First-principles data

one Au adatom on free-standing monolayer 1H-MoS2 with one Mo replaced by Nb, at the saddle point for penetration through the sheet | r2SCAN+rVV10 | r_min(Au–Nb) 2.83 Å | energy penalty for distorting the sheet 7.03 eV